First-principles data

Compound	Symmetry	System	Method	Remark	Electronic density of states near the Fermi level (within about 0.4 eV) [states/eV per atom]
Pt7Cu2	P-31m	neutral B interstitial, 27-atom cell	OFR2	-	0.942
Y2SiS	I41/amd, tetragonal	neutral sulfur self-interstitial, periodic cell with 32 atoms	HSEsol	-	0.171
Ti8In	I4/mmm, tetragonal	-	BEEF-vdW	-	1.315
Nb6Mo5Al	C2/m	Ti substituting for Nb (next to 2 Al, 6 Mo and 6 Nb), 1 in 12	PBEsol	-	0.675
Y6ZnSe5	C2/m	neutral Se vacancy (site 3 of 3), 36-atom cell	HSE06	-	0.320
Au5Sn	R32, rhombohedral	-	LDA (VWN)	-	0.295
Cr2B	I4/mcm, tetragonal	carbon substituting for boron, 1 of 8 replaced	r2SCAN	-	0.755
YCu4Zn2	I4/mmm, tetragonal	neutral yttrium antisite on the copper site, periodic cell with 28 atoms	HSE06	-	0.319
YbRhIn5	P4/mmm, tetragonal	-	r2SCAN	doubtful: the average over energy may be far from the value at the Fermi level itself, and can even change the other way	1.323
MgHfCu4	F-43m, cubic	cobalt substituting for copper, 1 of 16 replaced	MS-B86bl	-	0.480
Ir3InAl2	P4/mmm, tetragonal	neutral iridium antisite on the aluminum site, periodic cell with 24 atoms	HSE06	-	0.253
Ru6IrAg	P4/mmm, tetragonal	-	LDA	-	1.190
C14 Laves phase ScTc2	P63/mmc, hexagonal	-	WC	-	0.918
HfZr2NbN4	P4/mmm, tetragonal	sodium substituting for zirconium, 1 of 8 replaced	optB88-vdW	-	0.328
Hf3GaN	Cmcm, orthorhombic	neutral hydrogen at an interstitial site, periodic cell with 30 atoms	r2SCAN	-	0.448
Ga5AlSn	P4/mmm	neutral C interstitial, 28-atom cell	vdW-DF2	-	0.435